Calculated properties

| compound | symmetry | system | method | median speed of the phonons responsible for heat conduction along the easiest heat-flow direction [km/s] | κ-weighted median phonon lifetime for transport along the most conductive direction [ps] |
|---|---|---|---|---|---|
| PrOBr | P4/nmm | at 600 K | r2SCAN+rVV10 | 2.0 | 3.0 |
| tantalum tetratelluride | P4/ncc, tetragonal | at a temperature of 300 K | r2SCAN+rVV10 | 2.1 | 41 |